First-principles data

crystal & space group & case & method & remark & E$_f$ [eV] \\
\hline
Pd$_6$B & C2/c & neutral boron monovacancy, B-rich case, periodic cell with 42 atoms & r²SCAN & doubtful & 1.66 \\
ScPd$_7$P$_2$ & I4/mmm & neutral phosphorus monovacancy, 30 atoms per supercell, pure elements as reference & GGA-PBEsol & - & 2.08 \\
TiPt$_6$Sn & P4/mmm & neutral titanium monovacancy, 32 atoms per supercell, pure elements as reference & r2SCAN+D3(BJ)+SOC & doubtful: it includes the strain energy of another functional's geometry & 4.31 \\
YPd$_5$Ga & P4/mmm & neutral gallium self-interstitial, 28 atoms per supercell, pure elements as reference & HSE & doubtful: it includes the strain energy of another functional's geometry & -2.05 \\
BeCdHg$_6$Se$_8$ & P$\bar{4}$2m & neutral mercury monovacancy (site 3 of 3), 32 atoms per supercell, pure elements as reference & PET-OMat-S (machine-learned potential) & - & 1.66 \\
UPS & P4/nmm & neutral sulfur monovacancy, 24 atoms per supercell, pure elements as reference & r²SCAN & doubtful: it includes the strain energy of another functional's geometry & 4.23 \\
Ti$_6$NbBi & Amm2 & neutral titanium monovacancy (site 3 of 4), 32 atoms per supercell, pure elements as reference & r²SCAN & - & 1.71 \\
TaFe$_4$In & F$\bar{4}$3m & neutral antisite indium on the iron sublattice, 24 atoms per supercell, pure elements as reference & TPSS & doubtful: it includes the strain energy of another functional's geometry & 1.55 \\
Nb$_{12}$MoAl$_3$ & Pmmm & neutral niobium monovacancy (site 1 of 5), 32 atoms per supercell, pure elements as reference & r2SCAN+D3(BJ)-ATM & - & 3.36 \\
IrNiSi & P4/nmm & neutral Si-on-Ni antisite, 24-atom cell, from the pure elements & r²SCAN & - & 0.09 \\
K$_2$ZnTe$_2$ & C2/c & neutral antisite tellurium on the zinc sublattice, 30 atoms per supercell, pure elements as reference & SevenNet-l3i5 (machine-learned potential) & - & 1.76 \\
TaWMo$_2$ & P4/mmm & neutral molybdenum monovacancy, 32 atoms per supercell, pure elements as reference & HSE & doubtful: it includes the strain energy of another functional's geometry & 4.36 \\
TiPtS$_3$Se & Cm & neutral antisite titanium on the platinum sublattice, 36 atoms per supercell, pure elements as reference & LDA & doubtful: it includes the strain energy of another functional's geometry & -2.90 \\
VCoPtPd & I$\bar{4}$m2 & neutral cobalt monovacancy, 32 atoms per supercell, pure elements as reference & PET-OMat-S (machine-learned potential) & - & 1.41 \\
SnGeSi$_2$O$_8$ & P2 & neutral silicon monovacancy (site 2 of 2), 24 atoms per supercell, pure elements as reference & MACE-MPA-0 (machine-learned potential) & - & 12.72 \\
Sr$_2$Pt$_3$AuSi$_4$ & P$\bar{4}$m2 & neutral antisite platinum on the gold sublattice, 40 atoms per supercell, pure elements as reference & r²SCAN & - & -1.19 \\
Ge$_5$Si & R32 & neutral lithium interstitial, Ge-rich case, periodic cell with 48 atoms & PET-MAD-S 1.6 (machine-learned potential) & - & -0.28 \\
Sc8P3S4 & C2/m & neutral S vacancy (site 2 of 3), 30-atom cell, from the pure elements & LDA & doubtful: it includes the strain energy of another functional's geometry & 5.44 \\
MgHg$_5$SeTe$_5$ & P1 & neutral mercury monovacancy (site 3 of 5), 36 atoms per supercell, pure elements as reference & LDA & doubtful: it includes the strain energy of another functional's geometry & 1.92 \\
ordered HfS$_{1.25}$Te$_{0.75}$ & Pm & neutral hafnium monovacancy (site 4 of 4), 24 atoms per supercell, pure elements as reference & LDA & doubtful: it includes the strain energy of another functional's geometry & 5.14 \\
Ga$_6$N$_5$Sb & Pm & neutral copper interstitial, 24 atoms per supercell, pure elements as reference & SOGGA & doubtful: it includes the strain energy of another functional's geometry & 2.45 \\
Mo$_4$C$_3$ & R3m & neutral molybdenum monovacancy (site 1 of 4), Mo-rich case, periodic cell with 28 atoms & HSE & doubtful: it includes the strain energy of another functional's geometry & 2.85 \\
CsCO$_3$ & R$\bar{3}$c & neutral oxygen monovacancy, 40 atoms per supercell, pure elements as reference & MACE-MPA-0 (machine-learned potential) & - & -0.05 \\
Au7AgSn2Sb2 & C2/m & neutral Au vacancy (12-fold site), 24-atom cell, from the pure elements & LDA & doubtful: it includes the strain energy of another functional's geometry & 1.02 \\
Rb$_5$H$_3$Cl$_2$ & C2/m & neutral rubidium monovacancy (12-fold site), 30 atoms per supercell, pure elements as reference & r²SCAN & - & 3.14 \\
LiAg$_2$NbSe$_4$ & P$\bar{4}$2m & neutral antisite selenium on the niobium sublattice, 32 atoms per supercell, pure elements as reference & SCAN+rVV10 & doubtful: it includes the strain energy of another functional's geometry & 5.59 \\
MnAt$_2$ & C2/m & neutral astatine monovacancy, Mn-rich case, periodic cell with 36 atoms & mBEEF & doubtful: it includes the strain energy of another functional's geometry & 1.48 \\
ordered NbAs$_{0.25}$P$_{0.75}$ & Pmm2 & neutral niobium monovacancy (site 6 of 6), 32 atoms per supercell, pure elements as reference & vdW-DF3-opt2 & doubtful: it includes the strain energy of another functional's geometry & 4.51 \\
Ca6GeO8 & Fm-3m & neutral Ge-on-Ca antisite, 30-atom cell, from the pure elements & AM05 & doubtful: it includes the strain energy of another functional's geometry & 4.68 \\
Hf$_2$Zr$_2$SSe$_7$ & P3m1 & neutral sulfur monovacancy, 48 atoms per supercell, pure elements as reference & r2SCAN+rVV10 & doubtful & 4.31 \\
Co$_2$Ni$_2$InSb & P$\bar{6}$m2 & neutral indium monovacancy, 36 atoms per supercell, pure elements as reference & r²SCAN & not the ground state; doubtful & 0.14 \\
Cu$_2$PdSiTe$_4$ & I$\bar{4}$2m & neutral antisite copper on the silicon sublattice, 32 atoms per supercell, pure elements as reference & r²SCAN & - & 0.34 \\